formula; space group; case; method; remark; electron affinity [eV]
ZrS₂Br₂; -; Cl(Br) center in a sheet, 25% Cl; HISS; doubtful: the result may have an error that comes from the set-up or the analysis; 4.26
orthorhombic CdHg₂Zn₂Se₅ (cadmium mercury zinc selenide); Imm2; (010)-oriented surface, 8.3 Å film; LDA; -; 4.53
rhombohedral NaN₃; -; (10-10)-oriented surface, 6.3 Å film; HSE06; -; 2.29
orthorhombic Cs₂PdH₂ (cesium palladium hydride); Pnnm; (001)-oriented surface, 8.1 Å film; optB88-vdW; -; 1.76
monoclinic Ca₃Ag₂F₈ (calcium silver fluoride); P2/m; (001)-oriented surface, 9.6 Å film; HSE03+SOC; -; 3.06
tetragonal BaZnSe₂ (barium zinc selenide); P4₂/m; (101)-oriented surface, 4.3 Å film; EV93; -; 2.69
trigonal CaBi₂O₆ (calcium bismuth oxide); P-31m; (11-20)-oriented surface, 11.1 Å film; HISS; -; 5.92
Bi₂STeI₂; -; S(Te)⁰ center in a sheet, 36-atom cell; HISS; doubtful; 4.70
orthorhombic PbO₂ (lead oxide); Pnnm; (010)-oriented surface, 12.5 Å film; HSE06; -; 7.64
monoclinic Ca₂LaSbO₆; P2₁/c; (001)-oriented surface, 8.2 Å film; HISS+SOC; doubtful: the cells may differ in a second way, such as a distortion that only some of them made, so their differences needn't come from the stated change; 1.02
orthorhombic ordered Mg₀.₅Hg₀.₅S; Pna2₁; (100)-oriented surface, 14.2 Å film; r2SCAN; -; 4.30
PbSnS2; Pmmn; (010) surface, 5.8 Å film; PBEsol; -; 3.03
Rb2CrCl4; I4/mmm; (100) surface, 12.4 Å film; HSE12s; doubtful; 2.46
TiGeO4; C2/m; (110) surface, 7.0 Å film; HISS; -; 4.08
tetragonal SrLaNiO₄ (strontium lanthanum nickel oxide); I4mm; (100)-oriented surface, 3.8 Å film; HSE12; doubtful: this k-mesh is coarse for a metal; 3.83
orthorhombic Ba₂TiS₃Se; Immm; (010)-oriented surface, 12.2 Å film; HSE06; -; 4.06